Computed values

Formula; Symmetry; Case; Functional; Remark; Result
ordered W0.5Mo0.5S1.5Se0.5; -; neutral selenium vacancy in a sheet, cell size N_atoms = 36; optB86b-vdW; -; "theoretical widest DOS gap near the Fermi level E_F 1.162 eV; theoretical energy gap between occupied and unoccupied states 1.162 eV"
SrPd2Sb2; P4/nmm; (100) surface, 9.3 Å film; r2SCAN+SOC; -; work function Φ 3.99 eV
ordered Cd0.75Zn0.25S0.75Te0.25(010); Cm; 10.3 Å thick film; DFT-LDA; doubtful: it includes the strain energy of another functional's geometry; surface energy σ 0.37 J/m2
Mg3TiTa3N8; R-3m; neutral tantalum vacancy, cell size N_atoms = 30; HISS; -; electronic DOS in a window of about ±0.4 eV centered on the Fermi energy 0.103 states/eV per atom
Ti4IrRh(101); P4/mmm; 11.6 Å thick film; r2SCAN+SOC; -; work function Φ 3.29 eV
Pd2Ga2Al; P-3m1; -; HSE06 hybrid DFT; -; theoretical bandgap 0.00 eV
ScAuZnAl; F-43m; (110) surface, 9.1 Å film; HSE06 hybrid DFT; -; work function Φ 4.13 eV
ordered W0.125Mo0.875; R-3m; substitutional manganese impurity at the molybdenum site (site 1 of 3), 1 out of 28; DFT (PBEsol); -; "electronic DOS in a window of about ±0.4 eV centered on the Fermi energy 0.677 states/eV per atom; spin polarisation near the Fermi level 7.89 %; total magnetization of the cell 2.318 μB; maximum spin magnetic moment on a single atom 2.169 μB"
MgRhZn; I4mm; -; v2-sregTM; -; electronic DOS in a window of about ±0.4 eV centered on the Fermi energy 0.290 states/eV per atom
SnGe2(001); Imma; 12.0 Å film with H-terminated surfaces; r2SCAN meta-GGA; -; surface formation energy with respect to the bulk and H2 molecules 0.636 J/m2
UPt2Sn(11-20); P6_3/mmc; 4.1 Å thick film; DFT (PBEsol); -; "avg. NN distance r_NN 2.639 angstrom; slab thickness d between the centres of the outermost atoms 2.357 angstrom; shortest nearest-neighbor distance 2.608 angstrom"
InGa4PN3Sb; Cm; -; DFT (PBEsol); -; electronic DOS in a window of about ±0.4 eV centered on the Fermi energy 0.149 states/eV per atom
beta-MgMoO4; -; substitutional phosphorus impurity at the magnesium site (site 2 of 2), 1 out of 4; r2SCAN meta-GGA; -; "total magnetization of the cell 1 μB; maximum spin magnetic moment on a single atom 0.225 μB"
MgScAu; P-62m; substitutional platinum impurity at the gold site (next to 3 Mg and 6 Sc), 1 out of 9; DFT-LDA; -; electronic DOS in a window of about ±0.4 eV centered on the Fermi energy 0.839 states/eV per atom
ZrNiAuAl(10-10); P-3m1; 14.7 Å thick film; DFT-LDA; -; work function Φ 3.80 eV
InGa2AlSe6; C2/c; (001) surface, 13.0 Å film; mBEEF; -; electron affinity (EA) 4.99 eV
Y2CI2; P-3m1; neutral Y vacancy, 45-atom cell; DFT-LDA; doubtful: the moment doesn't fit the electron count, so bands are partly filled on this k-mesh; "theoretical widest DOS gap near the Fermi level E_F 0.383 eV; theoretical energy gap between occupied and unoccupied states 0.000 eV"
SrSiO3; Pm-3m; -; HSE06 hybrid DFT; -; "theoretical widest DOS gap near the Fermi level E_F 4.697 eV; theoretical energy gap between occupied and unoccupied states 4.697 eV"
Ag2WSe4; I-42m; sheet, 2L; rVV10; -; electron affinity (EA) 4.26 eV
Te3As4; R-3m; neutral tellurium vacancy (6-fold site), cell size N_atoms = 49; rVV10; -; electronic DOS in a window of about ±0.4 eV centered on the Fermi energy 0.349 states/eV per atom
MgSc2Hf(110); P4/mmm; 9.0 Å thick film; DFT (PBEsol); -; work function Φ 3.48 eV
Sr3LaTaAl3O12; Amm2; substitutional tin impurity at the aluminum site (site 2 of 2), 1 out of 6; r2SCAN meta-GGA; -; "lattice parameter a 3.898 angstrom; unit-cell parameter b 10.99 angstrom; unit-cell parameter c 11.00 angstrom; mean dopant–neighbour distance over the 6 closest atoms 2.020 angstrom; ΔV_atom/V_atom 2.661 %"
Ba2CuAg3O4; C2/m; -; r2SCAN meta-GGA; -; "crystal density 6.684 g/cm3; avg. NN distance r_NN 2.097 angstrom; lattice parameter a 11.91 angstrom; unit-cell parameter b 5.928 angstrom; unit-cell parameter c 5.734 angstrom; lattice angle β of the conventional cell 117.1 °"
Pt2NiGe4; R-3m; (11-20) surface, 9.8 Å film; HSE06 hybrid DFT; doubtful: the cells may differ in a second way, such as a distortion that only some of them made, so their differences needn't come from the stated change; work function Φ 4.86 eV